DFT results

r2SCAN+rVV10 gives YRh4Si2 (P42/mnm) a density of 8.66 g/cm³, a formation energy with respect to competing phases of 72 meV per atom, an E_coh of 6.26 eV/atom and a DOS at the Fermi level of 0.45 per eV per atom.
PBEsol, for the best-conducting or the mean polarisation gives KNaSn (P63/mmc) (wavelength: 1064, thickness: 10) a first plasmon energy E_p (best-conducting or mean polarisation) of 9.01 eV.
r2SCAN+D4 gives ThZrSb2Te2 (Imm2) a magnetization M of 0.00 μ_B/atom.
HSE06 predicts that Na2Ta2O5F2 (P21) has a theoretical band gap of 4.57 eV.
G0W0 with spin-orbit coupling gives Li4LaAsI4 (I4/mmm) a theoretical band gap of 0.50 eV.
a learned potential, harmonic, on a structure that the potential relaxed and DFT didn't predicts that GdZrIr2H4 (Amm2) (element: H) has a lowest zone-center optical phonon frequency (MLIP, imaginary shown as negative) of 105 cm-1, a ML-potential frequency of the top Gamma-point phonon excluding the LO shift of 1835 cm-1, a lowest vibrational wavenumber among modes that double the unit cell (machine-learned force field, negative when imaginary) of 21 cm-1, a frequency of the most unstable phonon mode with a machine-learned interatomic potential (negative, or 0 if all modes are stable) of 0 cm-1, a maximum phonon frequency (machine-learning potential) of 1838 cm-1 and a ⟨ω_ph⟩ (ML potential) of 667 cm-1.
r2SCAN+rVV10 predicts that GaSn2Br5 (Pbcn) has a theoretical E_P at the smallest direct gap of 0.00 eV.
a constant relaxation time in r2SCAN with spin-orbit coupling gives Hg5O3 (C2) (temperature: 600, doping: 20) an n-type Seebeck coefficient S (CRTA, n = 10²⁰ cm⁻³, T = 600 K) of -141 uV/K and a CRTA Seebeck coefficient α at a p-type carrier density of 10²⁰ cm⁻³ and 600 K of 339 uV/K.